Simulation summary

Sn4Ag3PdSr2 (P-4m2) | r²SCAN | states at the Fermi level per eV per atom of its element (Sr 4d): 0.46 | states at the Fermi level per eV per atom of its element (Pd 4d): 0.35 | states at the Fermi level per eV per atom of its element (Ag 4d): 0.074 | states at the Fermi level per eV per atom of its element (Sn 5s): 0.070 | states at the Fermi level per eV per atom of its element (Sn 5p): 0.58
Y6Ge2AsTe3 (C2/m) | r2SCAN+rVV10 | states at the Fermi level per eV per atom of its element (Y 4d): 0.32 | states at the Fermi level per eV per atom of its element (Ge 4s): 0.001 | states at the Fermi level per eV per atom of its element (Ge 4p): 0.071 | states at the Fermi level per eV per atom of its element (As 4s): 0.001 | states at the Fermi level per eV per atom of its element (As 4p): 0.040 | states at the Fermi level per eV per atom of its element (Te 5s): 0.001
TaNb6Bi (Pm-3) | r²SCAN | states at the Fermi level per eV per atom of its element (Ta 5d): 0.58 | states at the Fermi level per eV per atom of its element (Nb 4d): 0.47 | states at the Fermi level per eV per atom of its element (Bi 6s): 0.008 | states at the Fermi level per eV per atom of its element (Bi 6p): 0.030
InLa2Ca (P4/mmm) | r²SCAN | states at the Fermi level per eV per atom of its element (Ca 3d): 0.33 | states at the Fermi level per eV per atom of its element (La 5d): 1.22 | states at the Fermi level per eV per atom of its element (La 4f): 0.079 | states at the Fermi level per eV per atom of its element (In 5s): 0.006 | states at the Fermi level per eV per atom of its element (In 5p): 0.32